Simulation summary

formula, space group, functional, average distance from the Sn site to its 6 nearest neighbors [angstrom]
Ge1 Hf2 O8 Sn1, Cm, r2SCAN, 2.084
BaPbSn2O6, Pm, PBEsol, 2.064